First-principles data

Formula	Symmetry	System	Theory	Remark	Result
Ba2CaMgCd2N2As2	Cm, monoclinic	-	HSE06 hybrid DFT	-	E_f -0.6 eV per atom
CsCdAs3O6	R3, rhombohedral	-	MACE-MPA-0 (machine-learned potential)	-	second-order elastic constant C44 9.14 GPa; Poisson's ratio (Hill) 0.315; longitudinal sound velocity v_l (polycrystalline) 2.862 km/s; isotropic aggregate V_S 1.486 km/s; Debye characteristic temperature from elastic data 177.5 K
In2GaBNP3	P1, triclinic	-	evGW@r2SCAN	-	theoretical direct gap E_g,dir 0.698 eV
Zr2TiPd2Ni2As4	Pm, monoclinic	biaxial ε_∥ = -1.5%, (001) plane	PET-OMat-S+D3(BJ) (machine-learned potential)	-	strain energy 5.709 meV per atom; average in-plane stress (tensile positive) -3.852 GPa
Ti2MoS2Se4	P3m1, trigonal	-	r2SCAN+rVV10	-	E_f -1.1 eV per atom
AsNi2GaO6	R3, rhombohedral	at the lattice parameters of SbNi2GaO6	r2SCAN meta-GGA	-	mean nearest-neighbour distance 1.917 Å; average As-site bond length (6 nearest neighbors) 1.901 Å
orthorhombic antiperovskite Sr3SiO	-	biaxial ε_∥ = +1.2%, (001) plane	MACE-MPA-0 (machine-learned potential)	-	strain energy 2.095 meV per atom; average in-plane stress (tensile positive) 1.057 GPa
TiPtNiGa	F-43m, cubic	-	AM05	-	density of states N(E) averaged over approximately E_F ± 0.2 eV 0.809 states/eV per atom; mean Fermi speed 2.851 10⁵ m/s
HfTaCr2C4	R-3m, rhombohedral	-	r2SCAN meta-GGA	-	density of states N(E) averaged over approximately E_F ± 0.2 eV 0.331 states/eV per atom; electron spin polarization in an energy window around E_F 54.20 %; highest spin magnetic moment among all atomic sites 2.406 Bohr magnetons
Pt4NiAg	P4/mmm, tetragonal	alternating spin-up and spin-down (001) planes	DFT (PBEsol)	-	net magnetization 0.0 μB/atom
Ge13C3	R3m, rhombohedral	-	r2SCAN-L	doubtful: it includes the strain energy of another functional's geometry	E_f 0.4 eV per atom
Hg3STe2	P3m1, trigonal	-	DFT (PBEsol)	without LO-TO splitting	ω_max(Γ) 249 cm⁻¹
GaSb3S2Se2Te2	Cm, monoclinic	-	r2SCAN+D3(BJ)	-	density 5.580 g/cc; mean nearest-neighbour distance 2.654 Å; unit-cell parameter a 19.50 Å; unit cell dimension b 3.980 Å; c 7.011 Å; cell angle beta (conventional cell) 93.88 degrees
LaFe2CoC	P4/mmm, tetragonal	-	SevenNet-l3i5 (machine-learned potential)	-	bulk modulus K 196 GPa
Zr2PdNi3Al2	P3m1	-	r2SCAN meta-GGA	doubtful: the average over energy may be far from the value at the Fermi level itself, and can even change the other way	density of states N(E) averaged over approximately E_F ± 0.2 eV 0.633 states/eV per atom
Fe2PtNi9	Cmmm, orthorhombic	ε_[001] = +1.5%, uniaxial	MACE-MPA-0 (machine-learned potential)	-	atomic volume 12 Å³ per atom